Calculated properties

- monoclinic scandium aluminum nitride ScAl7N8 (space group #8), interstitial Mo atom (Mo_i), an ordered alloy: r2SCAN meta-GGA (remark: the spin is unsure; a lower state may be missing) m_loc(Mo), q = -3, PAW-sphere projection 1.28 μB